DFT results

r²SCAN predicts that a dilute Al dopant in β-Mn-type Co<sub>2</sub>Mo<sub>3</sub>N (remark: it replaces Co; with a chemical potential of 0.0 eV for the replaced atom) has a heat of solution from its element of -1.13 eV.
r²SCAN predicts that a dilute Mn dopant in Fe<sub>4</sub>ZrP<sub>2</sub> (P4<sub>2</sub>/mnm) (remark: it replaces Fe; with a chemical potential of -0.03 eV for the replaced atom) has a heat of solution from its element of 0.09 eV.